DFT results

Q: What does r2SCAN shifted to the HSE06 gap give for LiPuSe2 in R-3m, No. 166?
A: The calculated E_onset − Eg is 0.97 eV, the photon energy at which the direct absorption coefficient reaches 10 μm⁻¹ is 2.47 eV, the direct absorption coefficient at 589 nm is 0.00 per μm and the ideal solar cell efficiency for a 0.5 μm thick absorber with direct absorption only is 8.6 %.

Task: estimate the r2SCAN shifted to the HSE06 gap result for LaBiCu2O2S2 in P4mm.
Answer: calculated E_onset − Eg 0.04 eV, photon energy at which the direct absorption coefficient reaches 10 μm⁻¹ 2.78 eV, direct absorption coefficient at 589 nm 3.6 per μm and ideal solar cell efficiency for a 0.5 μm thick absorber with direct absorption only 30.2 %

Q: What does r2SCAN+rVV10 shifted to the HSE06 gap give for RbAgCdSe2 in Cmme, No. 67?
A: The calculated E_onset − Eg is 0.69 eV, the photon energy at which the direct absorption coefficient reaches 10 μm⁻¹ is 3.42 eV, the direct absorption coefficient at 589 nm is 0.00 per μm and the ideal solar cell efficiency for a 0.5 μm thick absorber with direct absorption only is 4.8 %.

Task: estimate the r2SCAN shifted to the HSE06 gap result for CaTbCuSe3 in Cmcm, No. 63 (remark: 4f levels left out).
Answer: calculated E_onset − Eg 0.66 eV, photon energy at which the direct absorption coefficient reaches 10 μm⁻¹ 3.45 eV, direct absorption coefficient at 589 nm 0.18 per μm and ideal solar cell efficiency for a 0.5 μm thick absorber with direct absorption only 11.6 %

Task: estimate the r2SCAN shifted to the HSE06 gap result for CsRuV2O8 in C2/m.
Answer: calculated E_onset − Eg 0.00 eV, photon energy at which the direct absorption coefficient reaches 10 μm⁻¹ 2.55 eV, direct absorption coefficient at 589 nm 0.00 per μm and ideal solar cell efficiency for a 0.5 μm thick absorber with direct absorption only 17.2 %

Q: What does r2SCAN+rVV10 shifted to the HSE06 gap give for CsSmTe2 in R-3m, No. 166 (remark: 4f levels left out)?
A: The calculated E_onset − Eg is 0.83 eV, the photon energy at which the direct absorption coefficient reaches 10 μm⁻¹ is 2.78 eV, the direct absorption coefficient at 589 nm is 0.00 per μm and the ideal solar cell efficiency for a 0.5 μm thick absorber with direct absorption only is 5.6 %.

Q: What does r2SCAN+rVV10 shifted to the HSE06 gap give for CsPdHCl6 in P-1, No. 2?
A: The calculated E_onset − Eg is 0.07 eV, the photon energy at which the direct absorption coefficient reaches 10 μm⁻¹ is 2.46 eV, the direct absorption coefficient at 589 nm is 0.00 per μm and the ideal solar cell efficiency for a 0.5 μm thick absorber with direct absorption only is 15.6 %.

Task: estimate the r2SCAN+U shifted to the HSE06 gap result for Li4FeO4 in P-1.
Answer: calculated E_onset − Eg 0.08 eV, photon energy at which the direct absorption coefficient reaches 10 μm⁻¹ 2.03 eV and ideal solar cell efficiency for a 0.5 μm thick absorber with direct absorption only 23.7 %

Task: estimate the r2SCAN+rVV10 shifted to the HSE06 gap result for Sr2CeHfAs4 in P2/m, No. 10.
Answer: calculated E_onset − Eg 0.31 eV, photon energy at which the direct absorption coefficient reaches 10 μm⁻¹ 1.03 eV, direct absorption coefficient at 589 nm 43 per μm and ideal solar cell efficiency for a 0.5 μm thick absorber with direct absorption only 8.2 %

Task: estimate the r2SCAN shifted to the HSE06 gap + spin-orbit coupling result for ZnTe in P63mc, No. 186.
Answer: calculated E_onset − Eg 0.10 eV, photon energy at which the direct absorption coefficient reaches 10 μm⁻¹ 3.26 eV, direct absorption coefficient at 589 nm 0.60 per μm and ideal solar cell efficiency for a 0.5 μm thick absorber with direct absorption only 18.5 %

Task: estimate the r2SCAN+rVV10 shifted to the HSE06 gap result for C13H14Co in Pc.
Answer: calculated E_onset − Eg 1.08 eV, photon energy at which the direct absorption coefficient reaches 10 μm⁻¹ 3.49 eV, direct absorption coefficient at 589 nm 0.00 per μm and ideal solar cell efficiency for a 0.5 μm thick absorber with direct absorption only 2.1 %

Task: estimate the r2SCAN shifted to the HSE06 gap result for GaRhS3 in Pnma.
Answer: calculated E_onset − Eg 0.17 eV, photon energy at which the direct absorption coefficient reaches 10 μm⁻¹ 3.02 eV, direct absorption coefficient at 589 nm 0.00 per μm and ideal solar cell efficiency for a 0.5 μm thick absorber with direct absorption only 6.3 %

Q: What does r2SCAN shifted to the HSE06 gap give for AgGe2AsS6 in C2/c, No. 15?
A: The calculated E_onset − Eg is 0.31 eV, the photon energy at which the direct absorption coefficient reaches 10 μm⁻¹ is 2.60 eV, the direct absorption coefficient at 589 nm is 0.00 per μm and the ideal solar cell efficiency for a 0.5 μm thick absorber with direct absorption only is 14.3 %.

Task: estimate the r2SCAN+U+rVV10 shifted to the HSE06 gap result for KMnFe2Br8 in P1, No. 1.
Answer: calculated E_onset − Eg 0.24 eV, photon energy at which the direct absorption coefficient reaches 10 μm⁻¹ 2.49 eV, direct absorption coefficient at 589 nm 0.036 per μm and ideal solar cell efficiency for a 0.5 μm thick absorber with direct absorption only 21.2 %

Q: What does r2SCAN+rVV10 shifted to the HSE06 gap give for Cs2CaMgBi2 in P-4m2, No. 115?
A: The calculated E_onset − Eg is 0.17 eV, the photon energy at which the direct absorption coefficient reaches 10 μm⁻¹ is 2.27 eV, the direct absorption coefficient at 589 nm is 5.9 per μm and the ideal solar cell efficiency for a 0.5 μm thick absorber with direct absorption only is 27.2 %.

Q: What does r2SCAN shifted to the HSE06 gap give for HoErY2N4 in P2/m, No. 10 (remark: 4f levels left out)?
A: The calculated E_onset − Eg is 0.38 eV, the photon energy at which the direct absorption coefficient reaches 10 μm⁻¹ is 1.54 eV, the direct absorption coefficient at 589 nm is 19 per μm and the ideal solar cell efficiency for a 0.5 μm thick absorber with direct absorption only is 21.9 %.

Q: What does r2SCAN shifted to the HSE06 gap give for Ag2Sc2ZrS6 in P-31m, No. 162?
A: The calculated E_onset − Eg is 0.41 eV, the photon energy at which the direct absorption coefficient reaches 10 μm⁻¹ is 2.23 eV, the direct absorption coefficient at 589 nm is 0.00 per μm and the ideal solar cell efficiency for a 0.5 μm thick absorber with direct absorption only is 15.3 %.

Task: estimate the r2SCAN shifted to the HSE06 gap result for CeHo3S6 in P21/m, No. 11 (remark: 4f levels left out).
Answer: calculated E_onset − Eg 0.07 eV, photon energy at which the direct absorption coefficient reaches 10 μm⁻¹ 4.00 eV, direct absorption coefficient at 589 nm 0.91 per μm and ideal solar cell efficiency for a 0.5 μm thick absorber with direct absorption only 15.9 %

Q: What does r2SCAN+rVV10 shifted to the HSE06 gap give for Se in P3221?
A: The calculated E_onset − Eg is 0.04 eV, the photon energy at which the direct absorption coefficient reaches 10 μm⁻¹ is 2.39 eV, the direct absorption coefficient at 589 nm is 5.3 per μm and the ideal solar cell efficiency for a 0.5 μm thick absorber with direct absorption only is 22.7 %.

Task: estimate the r2SCAN shifted to the HSE06 gap result for K3Li2NbF9 in P-3m1.
Answer: calculated E_onset − Eg 0.04 eV, photon energy at which the direct absorption coefficient reaches 10 μm⁻¹ 8.20 eV, direct absorption coefficient at 589 nm 0.00 per μm and ideal solar cell efficiency for a 0.5 μm thick absorber with direct absorption only 2.6 %

Task: estimate the r2SCAN shifted to the HSE06 gap result for EuTmCuS3 in Cmcm, No. 63 (remark: 4f levels left out).
Answer: calculated E_onset − Eg 0.06 eV, photon energy at which the direct absorption coefficient reaches 10 μm⁻¹ 1.66 eV, direct absorption coefficient at 589 nm 9.4 per μm and ideal solar cell efficiency for a 0.5 μm thick absorber with direct absorption only 29.6 %

Task: estimate the r2SCAN+rVV10 shifted to the HSE06 gap result for Ba3Sb2Se7 in C2/c.
Answer: calculated E_onset − Eg 0.07 eV, photon energy at which the direct absorption coefficient reaches 10 μm⁻¹ 2.18 eV, direct absorption coefficient at 589 nm 3.2 per μm and ideal solar cell efficiency for a 0.5 μm thick absorber with direct absorption only 21.0 %

Q: What does r2SCAN+rVV10 shifted to the HSE06 gap give for Bi2ZnSe4 in C2/m, No. 12?
A: The calculated E_onset − Eg is 0.19 eV, the photon energy at which the direct absorption coefficient reaches 10 μm⁻¹ is 2.11 eV, the direct absorption coefficient at 589 nm is 9.8 per μm and the ideal solar cell efficiency for a 0.5 μm thick absorber with direct absorption only is 25.6 %.

Q: What does r2SCAN+rVV10 shifted to the HSE06 gap give for YCuSnTe3 in Cmcm?
A: The calculated E_onset − Eg is 0.72 eV, the photon energy at which the direct absorption coefficient reaches 10 μm⁻¹ is 2.08 eV, the direct absorption coefficient at 589 nm is 12 per μm and the ideal solar cell efficiency for a 0.5 μm thick absorber with direct absorption only is 14.3 %.

Q: What does r2SCAN shifted to the HSE06 gap give for beta-CdP2 in P43212?
A: The calculated E_onset − Eg is 0.31 eV, the photon energy at which the direct absorption coefficient reaches 10 μm⁻¹ is 2.71 eV, the direct absorption coefficient at 589 nm is 0.00 per μm and the ideal solar cell efficiency for a 0.5 μm thick absorber with direct absorption only is 12.1 %.

Task: estimate the r2SCAN+rVV10 shifted to the HSE06 gap result for C15H10ClNO2 in P-1, No. 2.
Answer: calculated E_onset − Eg 0.01 eV, photon energy at which the direct absorption coefficient reaches 10 μm⁻¹ 3.77 eV, direct absorption coefficient at 589 nm 0.00 per μm and ideal solar cell efficiency for a 0.5 μm thick absorber with direct absorption only 10.1 %

Task: estimate the r2SCAN+rVV10 shifted to the HSE06 gap result for Na2PaSnTe4 in P2/m, No. 10.
Answer: calculated E_onset − Eg 0.15 eV, photon energy at which the direct absorption coefficient reaches 10 μm⁻¹ 1.18 eV, direct absorption coefficient at 589 nm 0.76 per μm and ideal solar cell efficiency for a 0.5 μm thick absorber with direct absorption only 24.6 %

Task: estimate the r2SCAN shifted to the HSE06 gap + spin-orbit coupling result for LaPaN2Te in I4mm, No. 107.
Answer: calculated E_onset − Eg 0.13 eV, photon energy at which the direct absorption coefficient reaches 10 μm⁻¹ 2.33 eV, direct absorption coefficient at 589 nm 6.9 per μm and ideal solar cell efficiency for a 0.5 μm thick absorber with direct absorption only 24.5 %

Task: estimate the r2SCAN+rVV10 shifted to the HSE06 gap result for Cs2NbI4Br2 in I4/mmm, No. 139.
Answer: calculated E_onset − Eg 1.17 eV, photon energy at which the direct absorption coefficient reaches 10 μm⁻¹ 2.79 eV, direct absorption coefficient at 589 nm 0.11 per μm and ideal solar cell efficiency for a 0.5 μm thick absorber with direct absorption only 7.6 %

Q: What does r2SCAN+rVV10 shifted to the HSE06 gap give for Nb3SeI6Br in P3m1, No. 156?
A: The calculated E_onset − Eg is 0.10 eV, the photon energy at which the direct absorption coefficient reaches 10 μm⁻¹ is 1.65 eV, the direct absorption coefficient at 589 nm is 11 per μm and the ideal solar cell efficiency for a 0.5 μm thick absorber with direct absorption only is 30.8 %.

Q: What does r2SCAN+U shifted to the HSE06 gap give for TiVO4 in P1, No. 1?
A: The calculated E_onset − Eg is 0.07 eV, the photon energy at which the direct absorption coefficient reaches 10 μm⁻¹ is 2.78 eV, the direct absorption coefficient at 589 nm is 0.00 per μm and the ideal solar cell efficiency for a 0.5 μm thick absorber with direct absorption only is 15.9 %.

Q: What does r2SCAN+rVV10 shifted to the HSE06 gap give for Na2CrSbTe4 in P2/m?
A: The calculated E_onset − Eg is 0.34 eV, the photon energy at which the direct absorption coefficient reaches 10 μm⁻¹ is 1.76 eV, the direct absorption coefficient at 589 nm is 34 per μm and the ideal solar cell efficiency for a 0.5 μm thick absorber with direct absorption only is 3.6 %.